Compound	Symmetry	System	Theory	Remark	Result
gaseous Rh(acac)(C2H4)	-	name: (acetylacetonato)(ethylene)rhodium	binary-encounter-Bethe (BEB) theory on G0W0 levels//ωB97X-D3(BJ)	not checked against measurements	total electron-impact ionization cross section at 8 eV 0.175 Å²; total electron-impact ionization cross section at 10 eV 1.37 Å²; total electron-impact ionization cross section at 12 eV 3.03 Å²; total electron-impact ionization cross section at 15 eV 6.12 Å²; total electron-impact ionization cross section at 20 eV 12.3 Å²; total electron-impact ionization cross section at 30 eV 21.2 Å²
pristine (110) facet of Ta	-	ordered monolayer of the thiol C11H24S (R-SH → RS* + ½ H2, R = undecyl)	r2SCAN+rVV10 on rev-vdW-DF2 geometries	this kind of calculation missed its lab check	packing density with the lowest energy per molecule (out of 3.72, 4.35 and 5.21) 3.72 molecules/nm²
H transfer to the surface (Si2H6* → SiH3SiH2* + H*) on the Si-terminated NbSi2(10-12) slab with a preadsorbed Cl layer of 9.1 atoms nm⁻²	-	supercell area of 1.53 nm²	RPBE//rev-vdW-DF2	the surface itself rearranges; the layer rearranges into a lower form than its reference; an adsorbed state may be short-lived; it may split as it lands; the layer has a lower arrangement that the search missed; counts from the reactant's rearranged layer; the top may be too high, as its layer is in a higher form than the reactant's; the search may have missed a lower arrangement of the layer; may include a further rebuilding of the surface; the barrier may be far too high, as the top wasn't joined to the reactant; getting through the layer probably has a higher barrier; no saddle, as the path falls straight to the products; the reactant is unbound in this method, so this means little	energy of the proposed path's top above the adsorbed reactant 1.79 eV
amorphous In-Ga-Zn oxide (In:Ga:Zn = 10:1:1)	-	In atom (bonded to 6 O; 3.63 Å from the defect) at interstitial H (charge -1; as a hydroxyl; nearest metals Ga at 2.7 Å, Zn at 2.7 Å, In at 2.8 Å, In at 3.0 Å and In at 3.2 Å)	DFT (r2SCAN)	not checked against measurements; a learned potential made the glass; it may ionize in a larger cell; metals trap two of the electrons, and in HSE06 such forms are almost never as stable as charge +1; includes a lasting rearrangement of the glass; without the cell's charged background, about 0.2 eV higher per unit of positive charge; with the core hole its sign may differ	initial-state In 1s binding-energy shift (relative to its element's mean in the defect-free film) -0.23 eV; initial-state In 1s binding-energy shift (relative to the same atom without the defect) -0.09 eV
splitting of surface-bound CH2C(CH2)NH2 into surface-bound CH2C(CH2)NH and one hydrogen adatom on the nickel/silicon-terminated (010) face of NiSi (b the shortest axis, c the longest)	-	-	optB88-vdW//rev-vdW-DF2	the same calculation in rev-vdW-DF2 missed its lab check	activation barrier from the adsorbed reactant 0.88 eV
TiSi2	Fddd	Os(i)	optB86b-vdW on r2SCAN geometries	not checked against measurements	solution energy (against bulk Os) 2.84 eV
alpha-quartz GeO2	P3121	S(O), spin-polarized, total moment 0 μB at charge state +2 and 1 μB at charge state +1, not the lowest-energy structure but a metastable one at charge state +1	hybrid DFT (HSE06)	it has rearranged away from the named sites; the same atoms are lower as another defect	mass-weighted displacement ΔQ between the charge states (+2/+1) 7.82 amu^½ Å; largest displacement of an atom between the charge states (+2/+1) 0.46 Å
subsurface interstitial F under the Cu(111) surface	-	the most weakly bound atom of an adsorbed layer of 5.9 F atoms/nm² (3 per cell), with the others left on the surface, most stable site 2.15 to 4.3 Å deep	rev-vdW-DF2	a host atom moved far off its site; metastable, as a structure with a displaced host atom lies lower	largest displacement of a host atom (in the cell, from all its F atoms together) 1.35 Å; strain energy of the host lattice (in the cell, from all its F atoms together) 2.34 eV
indium zinc oxide (amorphous, 5 In per 1 Zn)	-	Zn atom (bonded to 4 O; 2.97 Å from the defect) at an O vacancy holding two H (charge 0; as two H on metals; the missing O was bonded to 2 In and 1 Zn; nearest metals Zn at 2.0 Å, In at 2.2 Å, In at 2.5 Å, Zn at 2.7 Å and In at 3.5 Å)	LAK on r2SCAN geometries	such values missed their lab check; a learned potential made the glass; includes a lasting rearrangement of the glass	quadrupole coupling C_Q of ⁶⁷Zn -20.9 MHz
amorphous InGaZnO4 with a low mass density of 5.53 g cm⁻³	-	O atom (bonded to 3 In and 1 Zn; 2.67 Å from the defect) at an O vacancy with one H 2.6 Å away (charge -1; as H on metal; the missing O was bonded to 2 In and 1 Zn; the metals nearest to the vacant site are In at 1.5 Å, In at 1.9 Å, Zn at 3.3 Å, Zn at 3.4 Å and Zn at 3.5 Å)	HSE06 on r2SCAN geometries	such values missed their lab check; a learned potential made the glass; the structure isn't a minimum in HSE06; metals trap two of the electrons, and in HSE06 such forms are almost never as stable as charge +1	quadrupole coupling C_Q of ¹⁷O 2.36 MHz
H interface diffusion at the Mo(110) ∥ Ru(0001) CSL interface	-	heterointerface cell of 15:16 surface cells at 24.7°, Ru lattice strained to fit by 3% and 0.9%	DFT (r2SCAN)	this method missed its lab check; an idealized interface	activation energy including any defect formation (along [-111]) 0.48 eV; activation energy including any defect formation (along [1-12]) 0.48 eV; activation energy in the easiest direction minus the bulk's 0.31 eV; activation energy in the easiest direction minus the bulk's, plus the segregation energy -0.19 eV
C dangling bond (backed by three C, a C on a Si site of the top layer) with added O near the interface of SiO2 on the polar faces of 4H-SiC (model 4)	-	d = 1.1 Å into 4H-SiC, interface 1: SiO2/Si-face 4H-SiC(0001)	hybrid DFT (HSE06)	one site in one model; the defect moves or rebonds away from this site; its depth differs with its charge	net spin moment (charge state -1) 0.00 μB; length of the O atom's shortest bond, to C (charge state -1) 1.207 Å; intrinsic atomic orbital (IAO) charge of the O atom (charge state -1) -0.45 e